| Compound | Symmetry | Theory | Remark | Energy of formation [eV per atom] |
|---|---|---|---|---|
| Sn3GeSe4 | Cmc21 | LDA | doubtful: it includes the strain energy of another functional's geometry | -0.36 |